We ran RPBE + transition-state theory with r2SCAN vibrations on monoclinic AlCu (No. 12) (0.2 at.% excess Al, monoclinic angle β = 125°) (remark: the same calculation in r2SCAN missed its lab check on diffusion in compounds; leaves out a mechanism that could be faster; a lower path may exist) and found that its local Arrhenius slope −kB ∂ln D/∂(1/T) at 300 °C for net-transport, non-tracer D of whole formula units along c is 1.57 eV, its log10 of the mass-transport (not tracer) diffusion coefficient of whole formula units in cm²/s at 100 °C along the c axis is -21.4, its log10 of the mass-transport (not tracer) diffusion coefficient of whole formula units in cm²/s at 300 °C along the c axis is -14.8 and its log10 of the mass-transport (not tracer) diffusion coefficient of whole formula units in cm²/s at 400 °C along the c axis is -12.7.